Crystal	Symmetry	Case	Theory	Remark	Result
monoclinic InGaAs$_2$	Cm, monoclinic	-	PBEsol	-	mean atomic volume 25.4 Å³ per atom
θ-Al$_2$Cu	-	Pt$_{Cu}$ defect, doped with 25% platinum	LDA	-	DOS within ~0.4 eV of E$_F$ 0.328 states/eV per atom
ordered Al0.125In0.125Ga0.75P0.25As0.75	Cm	-	PBE+D3	-	mean atomic volume 23.4 Å³ per atom
rhombohedral InGaSSe	R3m, rhombohedral	ultrathin sheet, thickness 1 layer	PBE+D3(BJ)	doubtful	electron affinity (EA) 3.99 eV